Computed values

crystal  system  functional  remark  core-level Co 2p3/2 binding energy (from the Fermi level, calibrated to one measured line) [eV]
adsorbate-free Co(0001)  surface Co atom (bonded to 9 Co, and to Cl and Mo of the adsorbate; level with the adsorbate-free surface's top heavy atom; one of 4 alike) beside reacted MoCl5 (split into Cl4Mo (on Co) and Cl (on Co)), θ = 1.19 nm⁻²  r2SCAN ΔSCF on r2SCAN+rVV10 geometries  its lab check passed, but had no case like this; its calibration, in a metal, may not carry over; other products may be lower; about the mean of a spin-split line  778.15